First-principles data

Formula  System  Method  IP [eV]
BiSbSe<sub>2</sub>Te  two-dimensional structure  DFT-LDA  5.65
GaSe  two-dimensional structure, bilayer, parallel stacking, Se over Se  rVV10  5.72